Hf3VC4 [Pm-3m], neutral carbon vacancy (Vac_C) (next to 6 Hf), 32-atom cell by GGA-PBEsol => N(E) within ~0.4 eV of EF 0.392 states/eV per atom
Ti2VS4Te2 [C2/m] by rev-vdW-DF2 => volume 21.2 Å^3/atom
Pt2Se3Te [C2/m], sheet, 1 layer by DFT-LDA => CBM depth below vacuum 4.43 eV
Hf2Ti2VN5 [R-3m] by GGA-PBEsol => N(E) within ~0.4 eV of EF 0.474 states/eV per atom, VRH shear modulus G 174.2 GPa, Young's modulus E in the Hill approximation 436.2 GPa, C11 504.6 GPa, C12 164.0 GPa, C13 205.4 GPa
HfZrN2 [Pmmn], W substituting for Hf, 1 in 8 by GGA-PBEsol => N(E) within ~0.4 eV of EF 0.285 states/eV per atom
NaBH3 [P-1], (010) surface, 12.7 Å film by HSE06 hybrid DFT => ionization potential 5.49 eV
ScRuGa3 [Pm-3m], Sn substituting for Ga (14-fold site), 1 in 18 by MS-PBEl => N(E) within ~0.4 eV of EF 0.341 states/eV per atom
MgHgZnTe3 [Cm], bismuth replacing mercury (Bi_Hg), 1 in 6 by HSE06 hybrid DFT (remark: doubtful: it includes the strain energy of another functional's geometry) => substitution energy 1.83 eV
Hf3Ge2 [P4/mbm], silver replacing hafnium (Ag_Hf) (4-fold site), 1 in 18 by HSE06 hybrid DFT => N(E) within ~0.4 eV of EF 0.402 states/eV per atom
GaAl2N3 [P31m], (10-10) surface plane, 9.4 Å film by EV93 => CBM depth below vacuum 2.57 eV
NbMo [P4/nmm] by GGA-PBEsol => lowest zone-centre optic mode frequency (negative when imaginary) 141.3 cm⁻¹
CuBiS2 [Fdd2], (010) surface plane, 9.7 Å film by GGA-PBEsol (remark: doubtful: the cells may differ in a second way, such as a distortion that only some of them made, so their differences needn't come from the stated change) => CBM depth below vacuum 4.15 eV
Zr5Ga2Sb [Fmmm], Sn substituting for Sb, 1 in 4 by DFT-LDA => N(E) within ~0.4 eV of EF 1.173 states/eV per atom
Zn3Se2Te [I-4m2], (100) surface plane, 6.1 Å film by r2SCAN+SOC => ionization potential 5.54 eV
MgCdZn2Te4 [I-4], neutral cadmium-on-zinc antisite (Cd_Zn) (site 1 of 2), 40-atom cell by GGA-PBEsol => computed widest DOS gap near the Fermi level EF 1.315 eV, computed HOMO-LUMO energy gap ΔEHL 1.315 eV
CdZnSeTe [I212121], neutral tellurium-on-zinc antisite (Te_Zn), 32-atom cell, from the pure elements by r2SCAN+SOC (remark: doubtful: it includes the strain energy of another functional's geometry) => defect formation enthalpy ΔHf 2.97 eV